Calculated properties

formula; symmetry; system; theory; remark; result
AuNb6Ni; Pm-3, no. 200; point defect Pt_Ni, substitution level 1/4; AM05; doubtful: it includes the strain energy of another functional's geometry; substitutional energy -1.56 eV
Ba3SiI2; Fddd; (010) surface, 6.9 Å film; DFT (PBEsol); -; surface energy 0.29 J/m^2
trinickel boride; Cmcm, no. 63; (100) surface plane, film 5.4 angstroms in thickness; r2SCAN meta-GGA; -; electron work function 4.88 eV
tantalum mononitride; I4_1md, no. 109; (110) surface plane, film 17.4 angstroms in thickness; DFT-LDA; -; ionisation energy 3.49 eV
InPd2SiSr; P4/nmm, no. 129; (100) surface plane, film 8.7 angstroms in thickness; DFT (PBEsol); -; density of states within about 0.2 eV of the Fermi energy 0.673 states/eV per atom
Pd2NiGe4; R-3m; (11-20) surface, 5.8 Å film; DFT (PBEsol); -; electron work function 4.70 eV
MgNi9Y2; R3m, no. 160; -; HSE06 hybrid DFT; -; calculated electronic band gap 0.00 eV
F4LiMn; P2_1/c, no. 14; (010) surface plane, film 9.3 angstroms in thickness; HSEsol; -; net magnetization 0.67 μ_B/atom
CuGa2AsSe2; I-4m2; -; HSE06 hybrid DFT; -; "calculated widest gap in the density of states around E_F 0.907 eV; calculated HOMO-LUMO gap 0.907 eV"
Ca2Pd6Sb; C2/m, no. 12; -; rev-vdW-DF2; doubtful: it includes the strain energy of another functional's geometry; formation energy from the elements -0.51 eV/atom
discandium carbide; P-3m1, no. 164; point defect N_C, substitution level 1/9; DFT (PBEsol); -; density of states within about 0.4 eV of the Fermi energy 0.839 states/eV per atom
La3Ni4Si2; C2/m; -; r²SCAN+rVV10; -; atomic volume 19.4 Å³/atom